formula; system; functional; remark; Maxwellian electron-impact ionization rate coefficient at T_e = 2 eV [m³/s]; Maxwellian electron-impact ionization rate coefficient at T_e = 3 eV [m³/s]; Maxwellian electron-impact ionization rate coefficient at T_e = 5 eV [m³/s]; Maxwellian electron-impact ionization rate coefficient at T_e = 10 eV [m³/s]
gaseous HfCl3(NSi2H6); name: trichloro(disilylamido)hafnium; binary-encounter-Bethe (BEB) theory on G0W0 levels//ωB97X-D3(BJ); not checked against measurements; 4.2e-16; 4.3e-15; 3.2e-14; 1.7e-13